DFT results

- nonpolar orthorhombic Pbcn polymorph of Hf0.5Zr0.5O2 at an C cation fraction of 6.25%, fully relaxed, single Hf15Zr15C2O64 SQS: r²SCAN+rVV10 mean atomic charge of C from Bader analysis 2.36 e, mean atomic charge of Hf from Bader analysis 2.72 e, mean atomic charge of Zr from Bader analysis 2.69 e, mean atomic charge of O from Bader analysis -1.34 e
- polar orthorhombic (Pca21) HfO2 with C on 6.25% of the cation sites, stress-free, one quasi-random Hf30C2O64 cell: r²SCAN+rVV10 mean atomic charge of C from Bader analysis 2.36 e, mean atomic charge of Hf from Bader analysis 2.73 e, mean atomic charge of O from Bader analysis -1.35 e